Calculated properties

r²SCAN with HSE06 band edges gives a S-on-O substitution (S_O) in α-Sr3(PO4)2 (Wyck. 6c, x/a = 0, y/b = 0, z/c = 0.33) a (0/+2) transition level above the valence band of 1.57 eV, a (0/+2) transition level below the conduction band of 5.87 eV, a (-2/0) transition level above the valence band of 6.30 eV and a (-2/0) transition level below the conduction band of 1.14 eV.
HSE06 hybrid DFT gives the (11-23) surface plane of calcium hafnium oxide Ca2Hf7O16 [No. 148] (terminated by 5 O over 3 O, from the bulk band edges) a conduction band minimum below the vacuum level of 1.55 eV.